First-principles data

Calculations on RuRh3 (P63/mmc) with r2SCAN+SOC yield an electronic density of states near the Fermi level (within about 0.2 eV) of 1.377 states/eV per atom.